## pristine Mo(110) after an uptake of 4.8 H atoms nm⁻², recoil ejection of Mo from the surface, kick along the outward normal to the Mo atom, which has 10 Mo-Mo and 2 Mo-H bonds to the surface and lies 1.10 Å below the highest atom, 0.84 nm² cell at 0 K, one trajectory after a recoil of 8.122 eV
r2SCAN molecular dynamics results
normal kinetic energy of the Mo atom at 139.39 fs: 0.90 eV
normal kinetic energy of the Mo atom at 181.19 fs: 0.60 eV